Simulation summary

Task: estimate the r2SCAN+SOC result for negative charge carriers (e⁻) in L21 Fe₂TiSi (remark: The undoped crystal's own electrons and holes change the coefficient by 10 μV/K or more up to 10¹⁸ per cm³ at 600 K and up to 10²⁰ at 900 K, and the second set's often at heavier doping and lower temperature too. Those values, of which some even have their sign reversed, hang on the gap, and on giving electrons and holes the same relaxation time).
Answer: S (300 K, doping 1e+18 cm⁻³) -766 μV/K, S (300 K, doping 1e+19 cm⁻³) -568 μV/K, S (300 K, doping 1e+20 cm⁻³) -371 μV/K and S (300 K, doping 1e+21 cm⁻³) -181 μV/K

Task: estimate the r2SCAN+SOC result for InAsS [P2₁/m] (remark: The undoped crystal's own electrons and holes change the coefficient by 10 μV/K or more up to 10²⁰ per cm³ at 300 K, up to 10²⁰ at 600 K and up to 10²⁰ at 900 K, and the second set's often at heavier doping and lower temperature too. Those values, of which some even have their sign reversed, hang on the overlap, and on giving electrons and holes the same relaxation time. r2SCAN can close a real gap. HSE06 gives these bands no gap).
Answer: undoped Seebeck coefficient α at room temperature (scattering rate ∝ DOS) 48 μV/K, undoped Seebeck coefficient α at 600 K (scattering rate ∝ DOS) 48 μV/K and undoped Seebeck coefficient α at 900 K (scattering rate ∝ DOS) 42 μV/K